Computed values

1. HfO2 in Pca21, Ta–N complex (Ta(Hf)–N(O)), charge +1, spin 1/2, on the O site with 3 Hf at a mean 2.10 Å, about C1 symmetry, nucleus: Hf with 6 O at 2.03 to 2.24 Å and 1 N at 2.26 Å, 2.26 Å from the atom with the most spin: DFT-HSE06 (remark: the electron may be partly the host's own) local spin population from Voronoi analysis -0.006 electrons, d-orbital spin population in the atom's PAW sphere -0.007 electrons
2. 4H-SiC in P63mc, vanadium (V, which isn't a vacancy) on Si's site next to interstitial H, 4H polytype, charge -1, spin 1/2, on the hexagonal site of Si, about Cs symmetry, nucleus: C with 3 Si at 1.85 Å and 1 V at 2.07 Å, 2.07 Å from the atom with the most spin: r2SCAN on HSE06 geometries local spin population from Voronoi analysis 0.008 electrons
3. ordered Hf0.5Zr0.5O2 in Pc, H–Mg complex (H(i)–Mg(Hf)), polar orthorhombic phase, Hf and Zr in alternate (001) planes, charge 0, spin 1/2, about C1 symmetry, nucleus: Hf with 7 O at 2.02 to 2.27 Å, 2.27 Å from the atom with the most spin: PBEsol on HSE06 geometries (remark: this charge is never the stable one) local spin population from Voronoi analysis -0.009 electrons